Calculated properties

With PBE0-D3(BJ)/SMD//B3LYP-D4, we obtain for hydrolysis of the Si–N bond in the silicon nitride cluster model Si(NH2)(OH)2-N(SiH3)2 by water in aqueous solution (microsolvated by 3 additional waters, in pure water, associative channel) (remark: this method missed its lab check; in ωB97M-V/SMD it lies below a neighboring minimum, so is no barrier from that side) a Gibbs free energy of the second transition state (H transfer) relative to the separated reactants at 25 °C of 48.8 kJ/mol and a ΔG(TS3, Si–N cleavage + H transfer) vs. separated reactants at 25 °C of 48.2 kJ/mol.
Calculations on the band of the skeletal bend at Mo bonded to Cl, two O and Si (mixed with the Mo-Cl stretch of Cl bonded to Mo; one mode per cell) at the reacting site after the step Si-H* + MoO2Cl2 → Si-MoO2Cl* + HCl on H:Si0.5Ge0.5(100)-2×1 with both atoms of every dimer singly H-terminated (supercell cross-section 1.2 nm²) with r2SCAN+rVV10 (remark: one random arrangement of the alloy; the product may have lower forms) yield a harmonic frequency of 323 cm⁻¹ and a harmonic wavenumber after deuteration (H → D) of 323 cm⁻¹.
With PBEsol on r2SCAN geometries, we obtain for the model's only Hf atom bonded to four O and one Pt in the amorphous HfO2 in a stack of Pt(111)/amorphous HfO2/Pt(111) stack (remark: atoms' shifts narrowly missed their lab check; one small model of the interface; the stack has a lower, rebuilt form; the shift's zero is unsure by a few tenths of an eV; the frozen core made Hf's shifts 21% too large in test molecules) an initial-state Hf 4f binding-energy shift (relative to the mean line 3 to 5.5 Å from the metal in the amorphous HfO2) of -0.09 eV.
With PBEsol ΔSCF on r2SCAN+rVV10 geometries, we obtain for a C atom (bonded to 3 H and Si; one of 3 alike) of intact adsorbed SiMe3(NMe2) on bare (0001)-oriented β-Si3N4 surface (surface coverage 0.67 nm⁻²) (remark: its lab check passed, but had no case like this; the surface is metastable, as it has a lower form; at best metastable, as a reacted form is lower) a C 1s binding energy (referenced to the vacuum level of the adsorbate-free surface, calibrated to one measured line) of 290.15 eV.
With PBEsol ΔSCF on HSE06 geometries, we obtain for an O atom (bonded to 3 Al at 1.75 to 2.04 Å; 3.5 Å from the defect's centre; 3.3 Å into the amorphous Al2O3 from the interface) at interstitial H (charge -1; 2.0 Å into the amorphous Al2O3 from the interface) in a stack of amorphous ZrO2 on an amorphous Al2O3 substrate (remark: atoms' shifts narrowly missed their lab check; one small model of the interface; includes a wider rearrangement of the stack) an O 1s binding energy shift with respect to the same atom without the defect of -0.24 eV, an initial-state contribution to the O 1s core-level shift relative to the same atom without the defect of -0.29 eV and a final-state (screening) contribution to the O 1s binding energy shift relative to the same atom in the defect-free structure of 0.05 eV.
With PBEsol (partly with r2SCAN force constants) + T-matrix and Boltzmann transport, we obtain for substitutional sodium on the indium site (Na_In) in bixbyite indium sesquioxide (neutral defect on the C2 indium site) (remark: the same calculation in r2SCAN missed its lab check) a defect concentration for a 10% reduction in lattice thermal conductivity at 300 K of 3.8e+19 per cm³ and a defect concentration for a 50% reduction in lattice thermal conductivity at 300 K of 6.4e+20 per cm³.
Calculations on a silicon-site vacancy (V_Si) in 4H-carborundum (4H polytype, charge -2, spin 1, on the quasi-cubic site of Si, about Cs symmetry, nucleus: Si with 4 C at 1.83 to 1.90 Å, 1.83 Å from the atom with the most spin) with PBEsol on HSE06 geometries (remark: not fully relaxed) yield a net spin within the atom's Voronoi cell of 0.015 electrons.
With r2SCAN-D4//ωB97X-D3(BJ), we obtain for the dipolar dissociation (DD) channel e⁻ + MoCl2(CO)3 → Cl⁻ + [MoCl(CO)3]⁺ + e⁻ (gas phase) (remark: not checked against measurements; a ground state's spin is unsure) a thermochemical threshold at 0 K of 8.06 eV.
With CCSD(T)//ωB97X-D3(BJ), we obtain for the gas-phase abstraction Si(CH3)3(N(CH3)2) + H → Si(CH3)3(N(CH2)(CH3)) + H2 an enthalpy of reaction at 298 K of -55.0 kJ/mol.
With ωB97M-V/SMD//B3LYP-D4, we obtain for the aqueous cleavage of the Si-O bond of Si(OH)-O at a bridgehead of the cage Si(OSiH2O)3SiH (a cluster model of SiO2) by water (microsolvated by 3 additional waters, in pure water, associative channel) (remark: this method missed its lab check) a relative Gibbs energy of the pre-reactive complex (25 °C, separated reactants as zero) of 17.7 kJ/mol, a ΔG_TS1 relative to the sum of the isolated reactants (Si–O bond making, T = 25 °C) of 50.7 kJ/mol, a free energy of the adduct intermediate relative to the isolated reactants at 25 °C of 48.4 kJ/mol, a relative Gibbs energy of TS2 at 25 °C (Si-O cleavage and 3 H transfers, separated reactants set to zero) of 93.5 kJ/mol and a G(product complex) − G(separated reactants) at 25 °C of 16.3 kJ/mol.
Calculations on one S atom captured by the Co monovacancy in cobalt monoaluminide (CoAl) [Pm-3m] (S coordinated by 8 Al and 6 Co) with r2SCAN (remark: run without spin, though r2SCAN would give the crystal moments) yield a smallest ħω of the three localized S modes in a rigid host lattice of 22 meV, a S LVM energy (middle of 3 modes, fixed host) of 22 meV and a highest of the three localised-mode energies of sulfur (frozen host) of 22 meV.
Calculations on an O atom (in C5HF6O2; bonded to C, and to Zn of the surface) of reacted hexafluoroacetylacetone (enol) (split into C5HF6O2 (on In and Zn) and H (on O)) on bare amorphous InGaZnO4 (coverage 0.86 per nm²) with r2SCAN ΔSCF on r2SCAN+rVV10 geometries (remark: its lab check passed, but had no case like this; one small patch, and a learned potential made the glass; other products may be lower) yield an O 1s binding energy (referenced to the vacuum level of the adsorbate-free surface, calibrated to one measured line) of 538.29 eV, an O 1s core-level shift with respect to the substrate line of 2.25 eV, a ΔBE_initial(O 1s) vs. substrate peak of 1.60 eV and a ΔBE_final(O 1s) vs. substrate peak of 0.65 eV.
With r2SCAN+rVV10, we obtain for one K atom adsorbed on free-standing monolayer h-BN perforated by a six-atom (one-ring) hole (TS for passing through the sheet) (remark: the saddle is unconfirmed) an atom-to-midplane distance of the sheet of 0.00 angstrom, a q_Bader(K) of 0.83 e, a Hirshfeld spin population of K, N↑ − N↓ of 0.10 μB, a net spin moment of 1 μB, a closest K–N distance of 2.80 angstrom and a closest K–B distance of 2.88 angstrom.
With r2SCAN, we obtain for Li migration by the vacancy mechanism in Ta2N [P-31m] (on Ta's site, paired with a vacancy of Ta) a Q_Bader(Li), lowest-energy state of 0.86 e, a local magnetic moment on Li in the most stable configuration of 0.0 μB, a defect relaxation volume in the ground state of -6.8 Å^3 and a shortest Li-N distance in the lowest-energy state of 2.12 angstrom.
With HSE06, we obtain for ZrCuGeAs [P4/nmm] (structure optimized with r2SCAN) a specific Sharvin conductance, (001) plane of 0.102 ×10¹⁵ S/m², a specific Sharvin conductance, (100) plane of 0.242 ×10¹⁵ S/m², a specific Sharvin conductance, (110) plane of 0.209 ×10¹⁵ S/m², a specific Sharvin conductance, (101) plane of 0.230 ×10¹⁵ S/m² and a specific Sharvin conductance, (111) plane of 0.204 ×10¹⁵ S/m².
Calculations on CCCCC(a) → CCC(a) + C2(a) on the Si-terminated (111) surface of TiSi2 with the C54 structure with harmonic transition-state theory on optB88-vdW//rev-vdW-DF2 (remark: the same calculation in rev-vdW-DF2 missed its lab check on barriers; the surface itself rearranges; a much lower path may exist) yield a log10 of the rate constant of the forward reaction in s⁻¹ at 200 °C of 0.2, a log10 of the rate constant of the forward reaction in s⁻¹ at 300 °C of 2.6, a log10 of the rate constant of the forward reaction in s⁻¹ at 400 °C of 4.4 and a log10(k_rev/s⁻¹) at 300 °C, per site at unit coverages of 5.7.
Calculations on the reaction Rh(cod)(Cp)* → Rh(cod)* + (Cp)* on Rh(111) precovered with 5.1 H per nm² (1.57 nm² cell, cod: 1,5-cyclooctadiene) with rev-vdW-DF2 (remark: this method missed its lab check on clean surfaces' barriers; the path may rise further; any barrier to entering the layer is left out; only an estimate, as no saddle converged) yield an apparent activation energy relative to the gas-phase reactant of -0.92 eV.
Calculations on an N atom (in Br2H2HfN; bonded to 2 H and Hf; accepting an H bond from O) of the adsorbed product of the step O-HfBr3* + NH3 → O-HfBr2(NH2)* + HBr (earlier: HfBr4 binds at O-H and loses Br as HBr) on α-cristobalite SiO2(101) with 4.9 single silanols per nm² (coverage 0.61 per nm²) with HSE06 ΔSCF on r2SCAN+rVV10 geometries (remark: not checked against measurements; the product may have lower forms) yield a ΔBE(N 1s) vs. gas-phase NH3 (reference N bonded to 3 H) of -1.59 eV.
Calculations on the gas-phase dissociative electron attachment e⁻ + Sr(O2CH)2 → Sr(O2CH)⁻ + O2CH with B2GP-PLYP-D3(BJ)//ωB97X-D3(BJ) (remark: not checked against measurements) yield a thermochemical threshold at 0 K of 5.00 eV.
With transition-state theory with Eckart tunneling on PBE0-D3(BJ)//ωB97X-D3(BJ), we obtain for Fe(CO)4 + H2 → FeH2(CO)4 (gas phase, oxidative addition) (remark: the same calculation in ωB97M-V missed its lab check on rates; in ωB97M-V at 300 °C it's limited by collisions, so only an upper bound; needs a change of spin, so may be far slower; overstated, as the saddle lies below the reactants; may be far slower at low pressure) a log10 of the high-pressure rate constant k_∞ (cm³ molecule⁻¹ s⁻¹) on the singlet potential energy surface at T = 100 °C of -8.8, a log10 of the high-pressure rate constant k_∞ (cm³ molecule⁻¹ s⁻¹) on the singlet potential energy surface at T = 200 °C of -8.8, a log10 of the high-pressure rate constant k_∞ (cm³ molecule⁻¹ s⁻¹) on the singlet potential energy surface at T = 300 °C of -9.1 and a log10 of the high-pressure rate constant k_∞ (cm³ molecule⁻¹ s⁻¹) on the singlet potential energy surface at T = 400 °C of -9.6.
Calculations on the reaction In (adatom) + Ge (top layer) → In (top layer) + Ge (adatom) (incorporation of an adatom) on 2×1 reconstruction of the clean Ge(001) surface (periodic surface cell, 2.56 nm²) with r2SCAN+rVV10 yield an average In adatom–substrate bond length of 2.96 angstrom and a bond length averaged over the top-layer In atom's bonds to the host lattice of 2.67 angstrom.
With HSE06 on r2SCAN geometries, we obtain for an O atom (bonded to 4 In; 3.09 Å from the defect) at interstitial H (charge -1; as a hydroxyl; nearest metals In at 2.6 Å, In at 2.6 Å, Zn at 2.7 Å, In at 2.8 Å and In at 2.8 Å) in amorphous oxide with a metal composition of In:Ga:Zn = 4:1:1 (remark: such values missed their lab check; a learned potential made the glass; metals trap two of the electrons, and in HSE06 such forms are almost never as stable as charge +1) a C_Q(¹⁷O) of 2.77 MHz.
Calculations on a single Mo adatom on the Ta(110) surface alloy with 25 at.% Pb in the outermost layer with r2SCAN+rVV10 (remark: this method missed its lab check on metal adatoms; the adatom is metastable, as it's lower once it enters or rearranges the surface; the added element's arrangement is assumed) yield an energy of adsorption from the free atom (negative for stable adsorption) of -3.922 eV.
With r2SCAN, we obtain for a magnesium–vacancy defect pair (Mg_Ru–V_Ru) in hexagonal close-packed ruthenium metal (lowest-energy structure on the migration pathway) (remark: a rival form or path lies close; the same calculation in PBEsol missed its lab check) a lowest principal value of the force dipole tensor (positive when it dilates the crystal) of -4.7 eV, an intermediate principal elastic dipole component (sign convention: positive = expansive) of -3.7 eV and a P_1 (elastic dipole principal values ordered P_1 ≥ P_2 ≥ P_3, positive for dilatation of the crystal) of 0.4 eV.
Calculations on the gas-phase dissociative ionization e⁻ + ZrH2 → ZrH + H⁺ + 2 e⁻ with PBE0-D3(BJ)//ωB97X-D3(BJ) (remark: not checked against measurements; a ground state's spin is unsure) yield a thermochemical threshold at 0 K of 16.50 eV.
Calculations on the splitting of a free N2H molecule into neutral N2 and H fragments (parent molecule: diazenyl radical) with CCSD(T)//ωB97X-D3(BJ) (remark: not checked against measurements; the neutral has a lower form) yield a bond dissociation energy D_0 of -0.40 eV.
With CCSD(T)//ωB97X-D3(BJ), we obtain for the gas-phase DEA reaction FeF(CO) + e⁻ → Fe(CO)⁻ + F (remark: not checked against measurements) a thermochemical threshold at 0 K of 4.63 eV.
Calculations on a Ga dangling bond (backed by three N) with Si in place of the Ga near the interface of Al2SiO5 on GaN(0001) (at a depth of 0.8 Å in GaN, measured from interface 1 between its Ga face (0001) and Al2SiO5) with HSE06 (remark: one site in one model; this method missed its lab check) yield an isotropic 29Si hyperfine parameter at the most spin-polarized atom in charge state +1 of -837.4 MHz.
With ωB97M-V//ωB97X-D3(BJ), we obtain for the homogeneous gas reaction Al(CH3)2Cl + OH → Al(CH2)(CH3)Cl + H2O (abstraction route) an Eckart tunnelling factor κ at 100 °C for the highest TS of 1, an Eckart tunnelling factor κ at 200 °C for the highest TS of 1, an Eckart tunnelling factor κ at 300 °C for the highest TS of 1 and an Eckart tunnelling factor κ at 400 °C for the highest TS of 1.
With transition-state theory on optB88-vdW//r2SCAN+rVV10, we obtain for the reaction O-H* + Zr(NMe2)4 → O-Zr(NMe2)3* + HNMe2 (Zr(NMe2)4 = tetrakis(dimethylamido)zirconium) on amorphous Al2O3 with 7.2 OH per nm² (1.11 nm² cell, gas at 10 Pa) (remark: r2SCAN+rVV10 missed its lab check on sticking probabilities; crowded by its periodic images; includes a surface proton's move; one patch of a glass that a learned potential made; the slab has a lower form) an Arrhenius activation energy for reaction from the adsorbed state (250 °C) of 0.12 eV and a log k (base 10, k in s⁻¹) for the surface reaction from the adsorbed state at 250 °C of 10.6.
Calculations on substitutional antimony on the lanthanum site (Sb_La) in A-type lanthanum(III) oxide (charge 0, atom: O with 1 Sb at 2.05 Å and 3 La at 2.43 Å, 2.1 Å from the defect) with HSE06 ΔSCF on r2SCAN geometries (remark: such values missed their lab check) yield an O 1s BE shift referenced to the same crystallographic site in the pristine host of 0.64 eV and an O 1s core-level shift with respect to the site-averaged pristine bulk value of 0.77 eV.
Calculations on the aqueous conversion of [TeO2(HO2)(OH)3]²⁻ (octahedral, singlet, ligand bound by 1 O, protonated at O) to [TeO3(HO2)(OH)]²⁻ (trigonal bipyramidal, singlet, ligand bound by 1 O, protonated at O) (balanced by liquid water; ligand, in any protonation state: peroxide) with PBE0-D3(BJ)/SMD//B3LYP-D4 with no outer waters (remark: not checked against measurements) yield a standard free energy change ΔG° at 25 °C of 8.8 kJ/mol.